With HSE06@PBE, we obtain for orthorhombic ordered Sn₀.₅Ge₀.₅O₂ (1 0 0) (No. 65) (t_film = 12.9 Å) a calculated band gap of 2.3 eV. With vdW-DF-cx+U, we obtain for rhombohedral ordered Mg₀.₅Zn₀.₅Se (No. 160) a hole mass (harmonic mean over directions) of 0.348 m_e. With MS2, we obtain for C40 TaGe₂ (remark: doubtful: it includes the strain energy of another functional's geometry) a formation energy of -0.3 eV per atom. Calculations on AlSb (1 1 0) (t_film = 10.9 Å) with LAK (remark: doubtful: it includes the strain energy of another functional's geometry) yield a surface energy of 0.7 J/m². With DFT (LDA), we obtain for orthorhombic NiCoSi₂ (1 0 0) (No. 31) (t_film = 7.8 Å) (remark: doubtful: it includes the strain energy of another functional's geometry) a surface energy of 2.6 J/m². With DFT (PBE), we obtain for a 2D form of monoclinic PtTaAs₂Br₂ (No. 6) (2-layer slab) a calculated band gap of 0.0 eV. With DFT (r2SCAN), we obtain for the point defect Si_Sb (site 2 of 5) in monoclinic ordered In₀.₂Al₀.₈Sb (No. 8) (1/15 substitution) a lattice constant a of 7.617 Å, a lattice constant b of 4.401 Å, a lattice constant c of 18.14 Å, a mean distance from the doped site to its 4 nearest neighbours of 2.471 Å and a change in volume per atom of -1.764 %. Calculations on a sheet of GaTeCl (Pnnm) (2 layers) with SCAN yield an ionization energy of 6.8 eV. With DFT (PBE), we obtain for the point defect Pb_Sb in rhombohedral Sb (No. 166) (doped with 6.25% lead and biaxially strained by -1% in the (0001) plane) a density of states within about 0.4 eV of the Fermi level of 0.264 states/eV per atom. Calculations on monoclinic ordered Hf₀.₅Ti₀.₅S₂ (0 1 0) (No. 7) (t_film = 11.9 Å) with DFT (PBEsol) (remark: doubtful: it includes the strain energy of another functional's geometry) yield a surface energy of 0.5 J/m². Calculations on rutile SnO₂ (1 0 0) (t_film = 7.2 Å) with revPBE yield an electron affinity of 6.0 eV. In the lab, SnO2 (P42/mnm) shows an electron affinity of 4.8 eV. With rev-vdW-DF2, we obtain for CuSnO2 (P4mm) (remark: doubtful) a mean Fermi velocity of 3.658 10⁵ m/s. With DFT (PBE), we obtain for TiW3Cu4 (I4mm) a formation energy of 0.3 eV per atom. With DFT (PBEsol), we obtain for the (101) surface of β-BaZn2As2 (I4/mmm) (11.7 Å film) a mean distance to the nearest neighbour of 2.660 Å, a distance between the film's outermost nuclei of 10.66 Å and a shortest distance between two atoms of 2.407 Å. Calculations on the point defect W_Ta in hexagonal ordered Ta₀.₅Nb₀.₅C (No. 187) (1/8 substitution) with DFT (PBEsol) yield a substitution energy of 1.2 eV. With DFT (r2SCAN), we obtain for hexagonal Ru₃Re (0001) (No. 194) (t_film = 8.7 Å) (remark: doubtful: it includes the strain energy of another functional's geometry) a surface energy of 2.9 J/m².